Calculated properties

According to r2SCAN, In4SeS5 [Pmmn] has an optical dielectric constant calculated with r2SCAN of 7.19.

At the r2SCAN level, irarsite (IrAsS) [P2₁3] shows an optical dielectric constant calculated with r2SCAN of 13.84.

According to r2SCAN, barium metaniobate [Pmma] has an optical dielectric constant calculated with r2SCAN of 5.25.

According to r2SCAN, magnesium cadmium zinc selenide (Mg₂CdZn₂Se₅) [Imm2] has an optical dielectric constant calculated with r2SCAN of 5.43.